[LDA+U, by the generalised Bloch theorem] ZnFeIn2Ga2O7N in P3m1: pitch length of the magnetic spiral calculated with the generalized Bloch theorem = 5 Å